DFT results

With r2SCAN meta-GGA, we obtain for the (110) surface of Ag2V2TiS6 (space group C2/m) (9.5 Å film) a work function of 5.2 eV.
Calculations on Ni2Pt (1 0 0) (space group C2/m, monoclinic) (t_film = 3.9 Å) with r2SCAN meta-GGA yield a work function of 4.4 eV.
With DFT (PBEsol), we obtain for GeNiPd (10-10) (space group P-62m, hexagonal) (t_film = 10.8 Å) a work function of 4.7 eV.
Calculations on Au8Ga2Sb (1 1 0) (space group C2/m, monoclinic) (t_film = 3.7 Å) with rev-vdW-DF2 yield a work function of 5.1 eV.
With rev-vdW-DF2, we obtain for CaGePt2Si (1 0 0) (space group P4/nmm, tetragonal) (t_film = 6.4 Å) a work function of 4.3 eV.
With HSE06 hybrid DFT, we obtain for Ag5Pt6 (1 0 0) (space group C2/m, monoclinic) (t_film = 7.4 Å) (remark: doubtful: the k-mesh, or the interpolation on it, may be too coarse) a work function of 5.3 eV.
Calculations on AuCa2Pt (0 1 0) (space group P21/m, monoclinic) (t_film = 8.8 Å) with r²SCAN+SOC yield a work function of 3.0 eV.
Calculations on CuMoNi2 (1 1 0) (space group P4/mmm, tetragonal) (t_film = 5.5 Å) with HSE06 hybrid DFT yield a work function of 4.5 eV.
With DFT-LDA, we obtain for a (001)-oriented slab of Mo4Ta3 (~11 Å thick ({100} of the parent cubic lattice)) a work function of 4.2 eV.
With DFT (PBEsol), we obtain for the (100) surface of NdCo2B2 (space group I4/mmm) (3.5 Å film) a work function of 3.0 eV.
With MVS, we obtain for a (100)-oriented slab of B2La3N4 (slab thickness of about 7 Å) a work function of 2.8 eV.
Calculations on a (100)-oriented slab of In3MgY4 (t_film ≈ 10 Å, surface ∥ parent {110}_cubic, outermost In → Ga) with DFT (PBEsol) yield a work function of 3.6 eV.
With DFT (PBEsol), we obtain for Mg4NiRh (1 0 0) (space group I422, tetragonal) (t_film = 6.2 Å) a work function of 3.5 eV.
With DFT (PBEsol), we obtain for F6KRh (11-20) (space group R-3, rhombohedral) (t_film = 7.5 Å) a work function of 7.8 eV.
With HSE06 hybrid DFT, we obtain for Co4GaMn3 (1 0 0) (space group I4/mmm, tetragonal) (t_film = 6.0 Å) a work function of 4.3 eV.
Calculations on AlCo8 (1 0 0) (space group I4/mmm, tetragonal) (t_film = 11.1 Å) with BLYP yield a work function of 3.6 eV.
Calculations on Al5MgSc4 (1 0 1) (space group P4/mmm, tetragonal) (t_film = 6.2 Å) with HSE06 hybrid DFT yield a work function of 3.8 eV.
With r2SCAN meta-GGA, we obtain for the (110) surface of Hf5CoZn4 (space group P4/mmm) (9.1 Å film) a work function of 4.3 eV.
With HSE06 hybrid DFT, we obtain for As2CoRhSr (1 0 0) (space group I-4m2, tetragonal) (t_film = 3.9 Å) (remark: doubtful) a work function of 4.6 eV.
With vdW-DF-cx, we obtain for PtSn4-type IrSn4 (0 1 0) (t_film = 17.2 Å) a work function of 4.3 eV.
With r2SCAN meta-GGA, we obtain for the (11-20) surface of Ta3TiC2Sn2 (space group P3m1) (4.8 Å film) a work function of 4.0 eV.
Calculations on the (110) surface of AmP (space group Fm-3m) (11.9 Å film) with PBEsol+SOC yield a work function of 3.3 eV.
With DFT-LDA, we obtain for Al4GaPt (1 1 0) (space group I41/amd, tetragonal) (t_film = 6.3 Å) a work function of 4.6 eV.
With DFT (PBEsol), we obtain for CoNbTa (1 1 0) (space group Fmmm, orthorhombic) (t_film = 8.5 Å) a work function of 4.3 eV.
With r2SCAN meta-GGA, we obtain for HfMgPdPt (1 1 0) (space group F-43m, cubic) (t_film = 11.4 Å) a work function of 4.1 eV.
Calculations on CuLa8Sn2 (0 1 0) (space group P-1, triclinic) (t_film = 12.9 Å) with HSE03 yield a work function of 3.2 eV.
Calculations on a (110)-oriented slab of Mn2NbTa3 (~9 Å thick ({110} of the parent cubic lattice)) with DFT (PBEsol) yield a work function of 4.6 eV.
With r²SCAN+rVV10, we obtain for HfO4W (1 0 0) (space group I41md, tetragonal) (t_film = 10.2 Å) a work function of 3.8 eV.
With DFT (PBEsol), we obtain for a vanadium atom occupying a Te lattice site in a sheet of Se6TeTi2 (1 out of 5) a work function of 5.3 eV.
With DFT (PBEsol), we obtain for the (11-20) surface of Cr4InAlC2 (space group P-6m2) (5.7 Å film) a work function of 4.2 eV.
Calculations on a (001)-oriented slab of BiSc3Te2 (~12 Å thick, indexed on the ordered crystal's axes, outermost Te replaced by Se) with DFT (PBEsol) yield a work function of 3.1 eV.
Calculations on a (110)-oriented slab of Ni5V (~9 Å thick ({311} of the parent cubic lattice)) with vdW-DF2 yield a work function of 4.8 eV.